First-principles data

Crystal; Symmetry; System; Theory; Remark; Highest phonon wavenumber at q = 0 (without LO–TO splitting) [cm^-1]
Mo3RuCo2Si3; P3m1; -; PET-OMat-S (machine-learned potential); without LO-TO splitting; 323
LaSi6; Cmcm; -; PET-OMat-S (machine-learned potential); without LO-TO splitting; 419
InGaPBi; R3m; -; DFT (PBE); without LO-TO splitting; 304
Ag3Au; Pm-3m; on the lattice of Ag3In; optB88-vdW; without LO-TO splitting; 145
β′-NbRu; -; +0.5% uniaxial strain along [110]; DFT (PBE); without LO-TO splitting; 146
Ge2Si; I-4m2; +2% biaxial strain in the (110) plane, other dimensions held; GFN1-xTB (tight binding); without LO-TO splitting; 300
tungsten disulphide (WS2); -; free-standing 2D crystal, -0.8% biaxial strain in its plane; r2SCAN meta-GGA; without LO-TO splitting; 441
Zr5C3Si2; R-3m; -; DFT-LDA; without LO-TO splitting; 620
Ta3SbSe10; P4mm; -; MACE-MPA-0 (machine-learned potential); without LO-TO splitting; 276
W2GeSiO8; Pmmm; -; PET-OMAD-S (machine-learned potential); without LO-TO splitting; 838
CsCdI2Br; Pmmm; -1.2% uniaxial strain along [010]; DFT-LDA; without LO-TO splitting; 186
BaPbSn2O6; Amm2; -0.5% biaxial strain in the (001) plane; PET-OMAD-S+D3(BJ) (machine-learned potential); without LO-TO splitting; 722
SrTiPt2Ga2; Imm2; -; PET-OMAD-S (machine-learned potential); without LO-TO splitting; 235
MgZn2O3; I-4m2; -1.2% biaxial strain in the (001) plane; vdW-DF-C09; without LO-TO splitting; 614
Sc3InAl2N6; P3m1; at 8 GPa; DFT (PBEsol); without LO-TO splitting; 727
C; -; sheet, +2.4% uniaxial strain in its plane, at right angles to a shortest lattice vector; SCC-DFTB+LJ (tight binding); without LO-TO splitting; 1740